Computed values

Q: What does DFT-PBEsol give for a single Ni adatom on Ti(0001) under 1.5% of biaxial compression (remark: the program warned about an electronic state)?
A: The shortest distance to an Ti atom at the transition state of the lowest-barrier hop is 2.29 Å, the height above the topmost atom of the clean surface at the saddle point of the lowest-barrier hop is 1.65 Å and the magnitude of the Hirshfeld atomic spin population N↑ − N↓ of the adatom at the easiest hop's saddle point is 0.01 Bohr magnetons.